- isolated Hf adatom on W(211): GGA-PBEsol shortest adatom–W bond length at the global-minimum site 2.68 angstrom, vertical distance above the outermost atom of the clean surface, at the minimum-energy site 1.33 angstrom, Bader charge q in the most favorable site 0.79 e, abs(ms) of the adatom from Hirshfeld partitioning, lowest-energy adsorption site 0.00 μ_B